Computed values

| Crystal | Case | Theory | Remark | E_seg at the most stable site, relative to a bulk NiAl interstitial site (negative = bound) [eV] |
|---|---|---|---|---|
| Σ3 (112)[11̄0] symmetric tilt grain boundary in CsCl-type NiAl with interstitial B | Γ = 1/0.80 atoms/nm² | RPBE | not checked against measurements | -1.60 |